DFT results

At the rSCAN level, YW2Si2C (P4/mmm) shows a V/N of 15.5 Å³/atom. According to DFT (PBEsol), BaO4Y2 (Fd-3m) (biaxially strained by +1.5% in the (110) plane) has a V/N of 17.5 Å³/atom. According to PET-OMat-S (machine-learned potential), AsB3InPSb2 (P1) has a K0 of 89 GPa. At the SCAN+rVV10 level, BaLi2Se2 (I4/mmm) (constrained to the Li2BaTe2 lattice) shows a calculated band-gap energy of 2.35 eV. At the vdW-DF3-opt1 level, Cd3Mg3S2Se4 (P3m1) shows an electron band mass of 0.15 mₑ. According to PET-OMat-S (machine-learned potential), Pd5Sn (C2/m) (-1.5% biaxial strain in the (010) plane) (remark: without LO-TO splitting) has a top zone-centre optical mode of 206 cm⁻¹. At the MS1 level, PdSiTa (Pnma) shows a calculated band-gap energy of 0.00 eV. At the hybrid DFT (HSE06) level, Ba2IN2 (C2/c) (constrained to the Ba2N2Br lattice) shows a mean density of states in a window of roughly ±0.2 eV centred on EF of 0.162 states/eV per atom. At the r2SCAN+D4 level, Hg2Mg2Te5Zn (R3m) shows a V/N of 33.0 Å³/atom. According to DFT (PBEsol), GaInTi2Zn2 (P-6m2) has a ΔHf of -0.24 eV/atom. At the DFT (r2SCAN) level, BGa2NP2 (Cm) (remark: without LO-TO splitting) shows a top zone-centre optical mode of 885 cm⁻¹. According to DFT (r2SCAN), AsBeCs (P-6m2) (remark: doubtful) has an electron band mass of 0.35 mₑ. At the rSCAN level, WHf3S8 (P-6m2) (remark: doubtful: it includes the strain energy of another functional's geometry) shows a ΔHf of -1.36 eV/atom. At the PBEsol+DMFT level, hexagonal CoGeMn (P6_3/mmc) (biaxially strained by +1.6% in the (10-10) plane) shows a largest paramagnetic-state d-shell local moment at long times of 3.218 μ_B and a max. instantaneous d moment of 3.440 μ_B. At the BEEF-vdW level, SbScSeTe2 (C2/m) shows a ΔHf of -0.81 eV/atom. According to DFT (PBEsol), ZrCuPdAl (F-43m) has a single-crystal elastic constant C44 of 50.29 GPa, a free-carrier plasma energy averaged over all directions of 3.727 eV, a directionally averaged resistivity–mean free path product of 17.21 10⁻¹⁶ Ω m², a Poisson's ratio from the Hill-averaged bulk and shear moduli of 0.391, a longitudinal sound speed in the polycrystalline material of 5.119 km s⁻¹ and a polycrystalline shear wave velocity of 2.163 km s⁻¹.